When Ge2Cd2S3Te (Cm) is calculated with PET-MAD-S 1.6 (machine-learned potential) (remark: without LO-TO splitting), the highest phonon wavenumber at q = 0 (without LO–TO splitting) is 295 1/cm. We ran MACE-MPA-0 (machine-learned potential) on PdSrSb$_{2}$O$_{6}$ (No. 146) (remark: without LO-TO splitting) and found that its highest phonon wavenumber at q = 0 (without LO–TO splitting) is 633 1/cm. When PtCr (No. 51) is calculated with DFT (LDA) (remark: not the ground state; doubtful; without LO-TO splitting), the highest phonon wavenumber at q = 0 (without LO–TO splitting) is 273 1/cm. When ordered HfPdSi$_{0.5}$Ge$_{1.5}$ (No. 38) is calculated with PET-OMat-S (machine-learned potential) (remark: without LO-TO splitting), the highest phonon wavenumber at q = 0 (without LO–TO splitting) is 415 1/cm. When Ni$_{2}$Cu$_{2}$RhNb (No. 44) is calculated with DFT-PBEsol (remark: without LO-TO splitting), the highest phonon wavenumber at q = 0 (without LO–TO splitting) is 419 1/cm. When GaNiTlF$_{6}$ (No. 149) is calculated with CHGNet 0.3.0 (machine-learned potential) (remark: without LO-TO splitting), the highest phonon wavenumber at q = 0 (without LO–TO splitting) is 424 1/cm. When GaAlAs2 (P3m1) is calculated with DFT-PBEsol (remark: without LO-TO splitting), the highest phonon wavenumber at q = 0 (without LO–TO splitting) is 375 1/cm. We ran SevenNet-0 (machine-learned potential) on Mg2In3 (R-3m) (remark: without LO-TO splitting) and found that its highest phonon wavenumber at q = 0 (without LO–TO splitting) is 199 1/cm. We ran PET-OMat-S (machine-learned potential) on SrNiPdSn2 (P4/nmm) (remark: without LO-TO splitting) and found that its highest phonon wavenumber at q = 0 (without LO–TO splitting) is 204 1/cm. We ran MACE-MPA-0 (machine-learned potential) on half-Heusler ZrPdPb (F-43m) (remark: without LO-TO splitting) and found that its highest phonon wavenumber at q = 0 (without LO–TO splitting) is 153 1/cm. We ran PET-OMat-S (machine-learned potential) on W2MnPtNi2 (P4mm) (remark: not the ground state; without LO-TO splitting) and found that its highest phonon wavenumber at q = 0 (without LO–TO splitting) is 260 1/cm. We ran DFT-HSE06 on Pb$_{2}$ZnPt$_{2}$ (No. 164) (remark: without LO-TO splitting) and found that its highest phonon wavenumber at q = 0 (without LO–TO splitting) is 187 1/cm. We ran SevenNet-0+D3(BJ) (machine-learned potential) on Cs2CdS2 (Ibam) (remark: without LO-TO splitting) and found that its highest phonon wavenumber at q = 0 (without LO–TO splitting) is 247 1/cm. We ran HSE06+D3(BJ) on TaI$_{3}$Br (No. 12) (remark: without LO-TO splitting) and found that its highest phonon wavenumber at q = 0 (without LO–TO splitting) is 249 1/cm. When ZnSbP (No. 160) is calculated with DFT-PBEsol (remark: without LO-TO splitting), the highest phonon wavenumber at q = 0 (without LO–TO splitting) is 218 1/cm. When Co7AuIn4 (P-6m2) is calculated with PET-OMat-S (machine-learned potential) (remark: without LO-TO splitting), the highest phonon wavenumber at q = 0 (without LO–TO splitting) is 243 1/cm. When CuPtK$_{5}$O$_{2}$ (No. 123) is calculated with MACE-MPA-0 (machine-learned potential) (remark: without LO-TO splitting), the highest phonon wavenumber at q = 0 (without LO–TO splitting) is 440 1/cm. When Zn$_{2}$CuAu (No. 59) (-0.8% (001) biaxial strain) is calculated with DFT-r2SCAN (remark: without LO-TO splitting), the highest phonon wavenumber at q = 0 (without LO–TO splitting) is 206 1/cm. When Na2YBiTe4 (P2/m) is calculated with DFT-PBEsol (remark: without LO-TO splitting), the highest phonon wavenumber at q = 0 (without LO–TO splitting) is 172 1/cm. When ordered NiIr$_{2}$Ga$_{0.5}$Al$_{0.5}$ (No. 123) is calculated with MACE-MPA-0 (machine-learned potential) (remark: without LO-TO splitting), the highest phonon wavenumber at q = 0 (without LO–TO splitting) is 296 1/cm. We ran DFT-PBEsol on a two-dimensional (2D) nanosheet of TaS$_{2}$ (remark: without LO-TO splitting) and found that its highest phonon wavenumber at q = 0 (without LO–TO splitting) is 375 1/cm. We ran EAM (force field) on NiCoAl$_{3}$ (No. 156) (remark: without LO-TO splitting) and found that its highest phonon wavenumber at q = 0 (without LO–TO splitting) is 326 1/cm. We ran MACE-MPA-0 (machine-learned potential) on Zn$_{2}$CdSTe$_{2}$ (No. 21) (remark: without LO-TO splitting) and found that its highest phonon wavenumber at q = 0 (without LO–TO splitting) is 230 1/cm. When IrRh6Cd (P4/mmm) is calculated with DFT-HSE06 (remark: without LO-TO splitting), the highest phonon wavenumber at q = 0 (without LO–TO splitting) is 238 1/cm. We ran DFT-PBEsol on Ru$_{5}$Ti$_{3}$ (No. 123) (remark: without LO-TO splitting) and found that its highest phonon wavenumber at q = 0 (without LO–TO splitting) is 348 1/cm. When Co$_{2}$Cr (No. 62) is calculated with DFT-PBEsol (remark: without LO-TO splitting), the highest phonon wavenumber at q = 0 (without LO–TO splitting) is 336 1/cm. We ran rVV10 on ordered ZrI$_{2.5}$Br$_{0.5}$ (No. 38) (remark: without LO-TO splitting) and found that its highest phonon wavenumber at q = 0 (without LO–TO splitting) is 204 1/cm. We ran DFT-r2SCAN on CmCl$_{3}$ (No. 176) ([11$\bar{2}$0]–[1$\bar{1}$00] shear strain: +3.6%) (remark: without LO-TO splitting) and found that its highest phonon wavenumber at q = 0 (without LO–TO splitting) is 263 1/cm. When Mn2AlGaN (P4/mmm) is calculated with MACE-MPA-0 (machine-learned potential) (remark: without LO-TO splitting), the highest phonon wavenumber at q = 0 (without LO–TO splitting) is 728 1/cm. When Na3Ag3As2 (R-3m) is calculated with DFT-PBEsol (remark: without LO-TO splitting), the highest phonon wavenumber at q = 0 (without LO–TO splitting) is 261 1/cm. When Rb2TaSBr5 (I4mm) is calculated with PET-OMAD-S (machine-learned potential) (remark: without LO-TO splitting), the highest phonon wavenumber at q = 0 (without LO–TO splitting) is 461 1/cm. When In$_{3}$SiCP$_{2}$N (No. 6) is calculated with MACE-MPA-0 (machine-learned potential) (remark: without LO-TO splitting), the highest phonon wavenumber at q = 0 (without LO–TO splitting) is 459 1/cm.